{"formula": "clean Ru(0001)", "case": "etch step Cl2(g) → 2 Cl (each on 3 Ru) (Cl2 breaking its Cl-Cl bond), surface area of 1.01 nm² per cell", "xc": "r²SCAN+rVV10", "remark": "not checked against measurements; no saddle was found", "reaction barrier with respect to the path's starting point [eV]": 0.00}